MgO (space group Fm-3m), interstitial H
functional: derived from the study of a defect (r²SCAN, against HSE06's band edges), and from the study of self-trapping (r²SCAN, with the carrier's self-interaction removed)
hole-to-proton replacement energy: -0.28 eV